DFT results

Ge2N2O (Cmc21), neutral O vacancy, 30-atom cell by PBEsol => mean outward relaxation of the nearest neighbours around the defect -0.266 Å, largest displacement magnitude among host-lattice atoms 0.316 Å